## Ca<sub>5</sub>Al<sub>2</sub>Sb (space group No. 140)
r2SCAN results
resistivity times mean free path along worst axis: 50.8 ×10⁻¹⁶ Ω m²
spin polarisation of current: -14 %

## Ba<sub>3</sub>Ni<sub>4</sub>Ga<sub>2</sub> (space group No. 12)
r2SCAN results
resistivity times mean free path along worst axis: 60.7 ×10⁻¹⁶ Ω m²

## LaYPSe (space group No. 160)
r²SCAN+rVV10 results
resistivity times mean free path along worst axis: 22.8 ×10⁻¹⁶ Ω m²

## La2Cu3Zn2 (space group Cmcm)
r2SCAN results
resistivity times mean free path along worst axis: 19.9 ×10⁻¹⁶ Ω m²

## V<sub>2</sub>Mn (space group No. 139)
r2SCAN results
resistivity times mean free path along worst axis: 16.8 ×10⁻¹⁶ Ω m²

## La<sub>2</sub>PtAu<sub>3</sub>Sn<sub>4</sub> (space group No. 115)
r2SCAN results
resistivity times mean free path along worst axis: 30.1 ×10⁻¹⁶ Ω m²

## Ba<sub>2</sub>Zn<sub>4</sub>InGa<sub>3</sub> (space group No. 115)
r2SCAN results
resistivity times mean free path along worst axis: 20.0 ×10⁻¹⁶ Ω m²

## ScNiSn<sub>2</sub> (space group No. 63)
r2SCAN results
resistivity times mean free path along worst axis: 30.6 ×10⁻¹⁶ Ω m²